Computed values

Q: What does WC give for TiHfSr2O6 (space group Fm-3m) (remark: doubtful: it includes the strain energy of another functional's geometry)?
A: The energy of mixing from SrTiO3 and SrHfO3 in the Pm-3m structure is 3.935 meV/atom.